Computed values

AlInAsSb (P3m1)
functional: GGA-PBE
lowest optical phonon at the zone centre (negative if imaginary): 41.05 cm⁻¹

cubic InN, -1.5% axial strain in the [110] direction
functional: PET-OMat-S (machine-learned potential)
lowest optical phonon at the zone centre (negative if imaginary): 434.9 cm⁻¹

NbGaS$_4$ (P2/m)
functional: PET-OMAD-S+D3(BJ) (machine-learned potential)
lowest optical phonon at the zone centre (negative if imaginary): -103.0 cm⁻¹

GaScY$_6$N$_8$ (P2/m)
functional: PET-MAD-S 1.6 (machine-learned potential)
lowest optical phonon at the zone centre (negative if imaginary): -79.24 cm⁻¹

ordered Cd$_{0.75}$Zn$_{0.25}$Se (P3m1)
functional: rev-vdW-DF2
lowest optical phonon at the zone centre (negative if imaginary): -72.52 cm⁻¹

GaCsBrF$_2$ (Imm2)
functional: GGA-PBE
lowest optical phonon at the zone centre (negative if imaginary): -35.08 cm⁻¹
mean electronic relative permittivity: 2.600

CuGaS2 (P4/mmm), +3% uniaxial strain along [001]
functional: GGA-PBEsol
remark: doubtful
lowest optical phonon at the zone centre (negative if imaginary): 31.31 cm⁻¹

Al$_6$WZr (C2/m)
functional: SevenNet-l3i5 (machine-learned potential)
lowest optical phonon at the zone centre (negative if imaginary): 95.85 cm⁻¹